* rhombohedral PbCa6SBr6Cl6 (R-3, no. 148), temperature: 200: DFT (r2SCAN) largest principal value of the r2SCAN BTE lattice thermal conductivity tensor at 200 K 1.35 W/m-K, 200 K lattice thermal conductivity (LTC) in the lowest-κ direction from r2SCAN Boltzmann transport calculations 1.08 W/m-K, κ_ph anisotropy ratio (max/min, 200 K, r2SCAN-BTE) 1.25, directionally averaged lattice thermal conductivity κ_l at 200 K for a monoisotopic composition (Peierls–Boltzmann equation, r2SCAN) 1.18 W/m-K, average frequency-normalised phonon linewidth at 200 K (Boltzmann transport, r2SCAN) 2.1 %, ratio of coherence conductivity κ_c to total lattice thermal conductivity κ_L at 200 K (BTE with the r2SCAN functional) 13 %